Computed values

compound; symmetry; system; method; remark; result
HfZrO4; Pc; Sc on Hf's site next to Sc on Hf's site, polar orthorhombic phase, Hf and Zr in alternate (001) planes, charge 0, atom: O with 1 O at 1.49 Å, 2 Sc at 2.19 to 2.26 Å and 1 Zr at 2.36 Å, 2.2 Å from the defect; r2SCAN; -; "ground-state Bader charge of O -0.75 e; change in O Bader charge relative to the perfect crystal 0.57 e"
(2×2)-O_fcc/Pt(111) at θ_O = 0.25; -; "Si atom (in C3H9Si; bonded to 3 C, and to O of the surface) of reacted SiMe3Cl (split into C3H9Si (on O) and Cl (on Pt)), areal coverage of 0.94 per square nanometer"; r2SCAN on r2SCAN+rVV10 geometries; other products may be lower; "ground-state Bader charge of Si 2.87 e; Q_Bader of Si (final state, incl. core-hole charge) 2.20 e; screening electrons gained by the adsorbate with the core hole (Bader count, which overstates charge transfer) 0.46"
TiAlN₂; I4₁/amd, No. 141; chromium dopant on an aluminum site (CrAl), ordered phase of the alloy; optB86b-vdW on r2SCAN geometries; -; local magnetic moment on Cr 1.37 μ_B
rutile SnO₂; P4₂/mnm, No. 136; pair made of a gallium dopant on a tin site and an indium dopant on a tin site (GaSn–InSn), charge -1, spin 1/2, about Cs symmetry, nucleus: Sn with 6 O at 2.04 to 2.07 Å, 4.78 Å from the atom with the most spin; PBEsol on HSE06 geometries; the isotropic part lacks core polarization; "isotropic component of the tin-119 hyperfine tensor 27.9 MHz; A_dip(¹¹⁹Sn) (A∥ = A_iso + 2A_dip) 0.41 MHz"
titanium substituted for nickel at the coincidence-site-lattice (CSL) interface of NiAl(110) and Ru(0001); -; most open Ni site substituted, 1 solute/0.93 nm², supercell of 8:15 surface cells, relative rotation 30°, strain in Ru -0.2% and -2.2%; r2SCAN; "not checked against measurements; an idealized interface, with no sites tried inside the Ru"; solute binding energy relative to a substitutional site in bulk NiAl, negative if bound -1.91 eV
SiO₂; P4₁2₁2, No. 92; low cristobalite, [110] uniaxial tensile loading, transverse and shear stresses relaxed; r2SCAN; past the first instability in r2SCAN; "minimum phonon frequency over q-points commensurate with a small supercell at a tensile strain of 12.5% (excluding acoustic modes at Γ, imaginary given as negative) -1.32 THz; minimum phonon frequency over q-points commensurate with a small supercell at a tensile strain of 13.1% (excluding acoustic modes at Γ, imaginary given as negative) -2.02 THz; minimum phonon frequency over q-points commensurate with a small supercell at a tensile strain of 13.8% (excluding acoustic modes at Γ, imaginary given as negative) -2.48 THz; minimum phonon frequency over q-points commensurate with a small supercell at a tensile strain of 14.4% (excluding acoustic modes at Γ, imaginary given as negative) -2.61 THz"
Ga₂Te₃ monolayer (α-In₂Se₃ prototype); -; polar start, lower cation fourfold and upper cation sixfold coordinated, relaxed; r2SCAN+rVV10; "not checked against measurements; the polar form is unstable; another form is lower than the polar one"; "valence band edge relative to the vacuum level above the top surface (at 0.30 of the distance from Γ to M) -5.375 eV; energy of the conduction band bottom at M with the top-side vacuum level set to zero -4.966 eV"
clean Si-Co-Si trilayer-terminated CoSi₂(111); -; "surface Co atom (bonded to 7 Si, and to Cl and Mo of the adsorbate; 0.4 Å below the adsorbate-free surface's top heavy atom) beside reacted MoOCl4 (split into Cl2MoO (on Co and Si), Cl (on Si) and Cl (on Co and Si)), areal coverage of 0.91 per square nanometer"; r2SCAN on r2SCAN+rVV10 geometries; other products may be lower; "ground-state Bader charge of Co -0.66 e; Q_Bader of Co (final state, incl. core-hole charge) -0.44 e"